Computed values

We ran DFT-HSE06 on a near-interfacial P atom occupying one C site in a stack of SiO2 on the polar planes of 4H-SiC (SiO2 on silicon-face (0001) 4H-SiC, site in the SiC 1.2 Å away from interface 1, with 4 nearest-neighbour Si) (remark: one site in one model; one charge is only metastable; includes a wider rearrangement of the stack; its depth differs with its charge; this method missed its lab check) and found that its Et − Ev (+1/-1), 4H-SiC is 3.61 eV, its ε(+1/-1) relative to the conduction band minimum of 4H-SiC, measured downward is -0.47 eV, its Fermi level above the amorphous SiO2 VBM at which charge states +1 and -1 have equal formation energy is 5.77 eV and its energy from the +1/-1 transition level up to the amorphous SiO2 CBM is 1.70 eV.